First-principles data

| Crystal | Theory | Remark | Bond dissociation enthalpy, ΔH_298 [kJ/mol] |
|---|---|---|---|
| gas-phase reaction TeMe(NCO) → TeMe + NCO | CCSD(T)//PBE0-D3(BJ) | not checked against measurements; spin-orbit coupling is treated only roughly | 248.2 |